| compound | case | theory | remark | hydrogen binding energy with respect to interstitial H 5.0 Å into amorphous InGaZnO4 (positive = bound), Fermi level at the valence-band maximum of amorphous InGaZnO4 [eV] | binding energy of H relative to interstitial H at 5.0 Å into the amorphous InGaZnO4, positive for bound, EF at the a-InGaZnO4 midgap [eV] | binding energy relative to interstitial H 5.0 Å into amorphous InGaZnO4, bound positive, Fermi level at the amorphous InGaZnO4 conduction band edge [eV] |
|---|---|---|---|---|---|---|
| Mg on Ga's site with added H near the interface of amorphous SiO2 on amorphous InGaZnO4 (model 2) | 3.9 Å into the amorphous InGaZnO4 from interface 1 | r2SCAN | one site in one model; not checked against measurements | -0.10 | 0.71 | 0.71 |